Computed values

## tetragonal NiVBaP2 (I-4m2)
r2SCAN results
electronic density of states near the Fermi level (within about 0.2 eV): 0.339 states/eV per atom
spin polarization P close to the Fermi level: 54.12 %
maximum local spin moment: 1.267 Bohr magnetons

## MoPt (Pmma)
r2SCAN+rVV10 results
electronic density of states near the Fermi level (within about 0.2 eV): 0.660 states/eV per atom
Fermi-surface average of v_F: 3.991 10⁵ m/s